DFT results

AcFrSe2 (R-3m, no. 166)
functional: r²SCAN+rVV10 shifted to the HSE06 gap
long-wavelength index of refraction: 2.18
optical permittivity ε_opt: 4.74
refractive index n (λ = 589 nm): 2.29
birefringence in the long-wavelength limit: 0.056
birefringence at 589 nm: 0.071
Abbe value: 13